compound, space group, method, density of states within about 0.4 eV of the Fermi level [states/eV per atom]
Ni3Si, "Pm-3m, cubic", rev-vdW-DF2, 0.617